DFT results

Q: What does DFT (PBE) give for LaPtSb in No. 216?
A: The heat of formation is -1.16 eV/atom.